Computed values

HfSiN2O [Cm] / SevenNet-0 (machine-learned potential) / G_VRH: 58.72 GPa / Hill-averaged Young's modulus: 148.6 GPa / ν (Hill average): 0.265 / longitudinal acoustic velocity (polycrystalline average): 5.623 km s⁻¹ / aggregate shear-wave velocity V_S: 3.179 km s⁻¹ / Debye temperature from elastic constants: 433.4 K
HGaO2 [Pmn2_1], same cell size and shape as HInO2 / GW (G0W0 from PBE) / calculated minimum direct band gap: 2.912 eV; vs expt.: HGaO2 (α, orthorhombic, Pnma): optical gap 5.27 eV (direct allowed, sol-gel film on quartz annealed at 300 C, UV-VIS absorption)
ScInSi2O7 [C2], +0.75% shear strain between [010] and [001] / PBEsol / hole conductivity effective mass (directional harmonic mean): 2.232 m₀ / total energy per atom referenced to zero strain: 0.182 meV per atom / shear stress: 0.632 GPa
intermetallic MnFe [Pm-3m] / LDA (remark: without LO-TO splitting) / ω_max(Γ): 243 1/cm
SnCs2Br2I4 [Imm2], +0.8% [001] uniaxial strain / PBE / cell volume per atom: 46 Å³ per atom
indium aluminum oxide InAlO3 [R3c] / PBE / lowest zone-centre optic mode frequency (negative when imaginary): 140.5 1/cm / mean high-frequency relative permittivity: 4.227 / direction-averaged n(0): 2.056 / signed birefringence (n_ε − n_ω): -0.066
Sr2CP2Cl2 [C2/m], -1% biaxial strain in the (001) plane / GLLB-SC / calculated band gap: 2.6 eV
24R-carborundum [R3m], +3% (0001) biaxial strain, out-of-plane dimension fixed / PBEsol / mean nearest-neighbour distance: 1.903 angstrom / minimum distance from Si to its nearest neighbors: 1.901 angstrom / distance from silicon to the furthest atom in its first coordination sphere: 1.934 angstrom